crystal & symmetry & system & measured & theory & remark & result \\
\hline
NdNiSn & Pnma, #62 & double counting: fixed, bands: pbesol, kelvin: 600 & - & PBEsol+DMFT at 600 K with a fixed double counting, paramagnetic & 4f levels left out; 4f moments left out & DMFT spectral gap in the paramagnetic state 0.0 eV; ratio of the DMFT effective mass to the band mass 1.20; DMFT electronic specific heat coefficient per formula unit 8.0 mJ/(mol K²); largest screened local moment along one axis from paramagnetic DMFT 0.10 μB; maximum root-mean-square z component of the instantaneous local moment in DMFT 1.00 μB \\
TlSmS₂ & R3̄m, #166 & - & - & DFT (r2SCAN) & - & high-frequency dielectric constant ε∞ (r2SCAN) 6.69 \\
tetradymite-type Sb₂Te₂Se & - & - & - & r²SCAN+rVV10 & - & volumetric mass density 6.18 g/cm3; ΔE vs. competing phases -12 meV/atom; atomisation energy per atom 2.86 eV atom⁻¹ \\
alpha-copper(II) metavanadate & P1̄, #2 & - & - & DFT (r²SCAN) & - & Eg (r2SCAN starting point of G0W0) 1.31 eV \\
Mo₆Fe₇ & R3̄m, #166 & - & - & DFT (r2SCAN) & - & E_f 0.1 eV atom⁻¹ \\
CaGdHg₂ & Fm3̄m, #225 & - & - & r²SCAN+rVV10 & - & calculated band-gap energy 0.0 eV \\
K₂NaAlO₃ & C2/m, #12 & - & - & DFT (r2SCAN) & - & G 26 GPa; E-modulus 67 GPa \\
Ir₂HfIn & I4/mmm, #139 & (110) face & - & DFT (r2SCAN) & - & E_surf 2.2 J/m² \\
As₂TeSe₂ & P2₁/c, #14 & - & As2TeSe2 (amorphous): optical gap 1.0 eV (298 K, photon energy where absorption coefficient is about 8 cm-1, optical transmission) & hybrid DFT (HSE06) & - & calculated band-gap energy 1.9 eV \\
K₃SiTe₃ & C2/m, #12 & - & - & diffusion Monte Carlo on cohesion (with LDA's fixed nodes) & - & DMC cohesive energy 3.07 eV atom⁻¹ \\
Sc₂(SeO₃)(SeO₄)(TeO₃) & P2₁/c, #14 & - & - & r²SCAN+rVV10 & - & E_f -1.9 eV atom⁻¹ \\
Tc₄Co₁₁Ge₅ & R3̄m, #166 & - & - & DFT (r2SCAN) & - & E_f 0.0 eV atom⁻¹ \\